We ran HSE06 ΔSCF on r2SCAN+rVV10 geometries on a C atom (in a molecule with no bond to the surface; bonded to H and 2 O) of intact adsorbed HCOOH on α-cristobalite SiO2(101) with 4.9 single silanols per nm² (coverage 0.61 per nm²) (remark: its lab check passed, but had no case like this; less sure, as electrons probably drifted into a level that the hole pulls down) and found that its C 1s core-level binding energy (CLBE, from the surface's pre-adsorption vacuum level, aligned to one measured peak) is 295.77 eV.